Simulation summary

zinc-blende CdO
functional: DFT (PBEsol)
lattice thermal conductivity (κxx + κyy + κzz)/3 at room temperature: 15.67 W/m·K
isotopically pure lattice thermal conductivity κ_pure at room temperature, averaged over x, y and z: 16.28 W/m·K

ordered In0.125Ga0.875P (R3m)
functional: PET-OMat-S+D3(BJ) (machine-learned potential)
lattice thermal conductivity (κxx + κyy + κzz)/3 at room temperature: 38.81 W/m·K
lattice thermal conductivity perpendicular to the c axis at room temperature: 46.64 W/m·K
lattice thermal conductivity κL along c at room temperature: 23.14 W/m·K
isotopically pure lattice thermal conductivity κ_pure at room temperature, averaged over x, y and z: 41.39 W/m·K

anti-Ruddlesden-Popper Na4OI2
functional: PET-OMAD-S (machine-learned potential)
lattice thermal conductivity (κxx + κyy + κzz)/3 at room temperature: 1.123 W/m·K
lattice thermal conductivity perpendicular to the c axis at room temperature: 1.323 W/m·K
lattice thermal conductivity κL along c at room temperature: 0.723 W/m·K
isotopically pure lattice thermal conductivity κ_pure at room temperature, averaged over x, y and z: 1.124 W/m·K

InB3N4 (P-43m), at 6 GPa
functional: PET-OMat-S (machine-learned potential)
lattice thermal conductivity (κxx + κyy + κzz)/3 at room temperature: 12.04 W/m·K
isotopically pure lattice thermal conductivity κ_pure at room temperature, averaged over x, y and z: 12.13 W/m·K